First-principles data

1. zirconium disulphide (space group No. 166): DSH calculated energy gap 1.82 eV; vs measured: ZrS2 (C6, P-3m1): band gap = 1.68 eV (indirect)
2. ordered W₀.₇₅Mo₀.₂₅ (space group No. 63): OFR2 calculated energy gap 0.00 eV
3. CuZn₂AlS₄ (space group No. 121): optB88-vdW calculated energy gap 1.46 eV
4. CdAlPS (space group R3m): B1WC calculated energy gap 2.74 eV
5. ZrPd₂O₆ (space group No. 162): ωB97X calculated energy gap 7.69 eV
6. ordered Sn₀.₁Si₀.₃Ge₀.₆ (space group No. 8), P = 2 GPa: DFT-PBEsol calculated energy gap 0.25 eV
7. LiScAuIn (space group No. 216): AM05 calculated energy gap 0.18 eV
8. BClBrI (space group No. 11), P = 3 GPa: SCAN+rVV10 calculated energy gap 3.05 eV